We ran PBE on La4PO4Cl (C2/m) and found that its density is 5.481 g/cm³, its mean distance to the nearest neighbour is 2.523 Å, its lattice constant a is 13.91 Å, its lattice constant b is 4.029 Å, its lattice constant c is 8.142 Å and its β of the conventional cell is 114.3 °. We ran PBE on TiNbN2 (I41/amd) and found that its density of states within about 0.2 eV of the Fermi level is 0.477 states/eV per atom. We ran r2SCAN on Mg3NiO4 (Pm-3m) and found that its mean electron mass is 1.43 electron masses. We ran PBEsol on VIn3O6 (R3) and found that its volume is 11.9 Å³ per atom.